Computed values

- cubic CsSnBr3 (space group Pm-3m), electrons: r²SCAN + SOC (remark: The undoped crystal's own electrons and holes change the coefficient by 10 μV/K or more up to 10¹⁸ per cm³ at 600 K and up to 10¹⁹ at 900 K, and the second set's often at heavier doping and lower temperature too. Those values, of which some even have their sign reversed, hang on the gap, and on giving electrons and holes the same relaxation time. r2SCAN usually makes a gap too narrow. HSE06 gives these bands a gap of 0.34 eV) Seebeck coefficient at 600 K (doping 1e+18 per cm³) -143 μV/K, Seebeck coefficient at 600 K (doping 1e+19 per cm³) -201 μV/K, Seebeck coefficient at 600 K (doping 1e+20 per cm³) -110 μV/K
- Li4Al3Ge3O12Cl (space group P-43n): r2SCAN (remark: signs depend on the cell's orientation) electrons' part of the Pockels coefficient (r41) -0.34 pm/V
- gold indium selenide AuInSe2 (space group I-42m), CB electrons: r²SCAN + SOC Seebeck coefficient at 600 K (doping 1e+18 per cm³) -504 μV/K, Seebeck coefficient at 600 K (doping 1e+19 per cm³) -312 μV/K, Seebeck coefficient at 600 K (doping 1e+20 per cm³) -163 μV/K, Seebeck coefficient at 600 K (doping 1e+21 per cm³) -66 μV/K
- CdIn2GeN4 (space group I-42m): r²SCAN + SOC (remark: The undoped crystal's own electrons and holes change the coefficient by 10 μV/K or more up to 10¹⁹ per cm³ at 600 K and up to 10²⁰ at 900 K, and the second set's often at heavier doping and lower temperature too. Those values, of which some even have their sign reversed, hang on the gap, and on giving electrons and holes the same relaxation time. r2SCAN usually makes a gap too narrow. HSE06 gives these bands a gap of 1.16 eV) undoped conductivity over relaxation time (300 K) 0.00031 ×10¹⁸ per Ω m s, undoped conductivity over relaxation time (600 K) 0.099 ×10¹⁸ per Ω m s, undoped conductivity over relaxation time (900 K) 0.75 ×10¹⁸ per Ω m s